Computed values

Calculations on the Σ19 (331)[1-10] symmetric tilt grain boundary in diamond-cubic Si with DFT-r2SCAN yield a shortest Si-Si distance of 2.29 Å.